{"formula": "trigonal GaAl5As5Sb", "sg": "P3m1", "xc": "GGA-PBEsol", "shear modulus (Hill average) [GPa]": 37.08, "Young's modulus (Hill average) [GPa]": 93.93, "elastic constant C11 [GPa]": 122.5, "elastic constant C12 [GPa]": 42.80, "elastic constant C13 [GPa]": 35.03}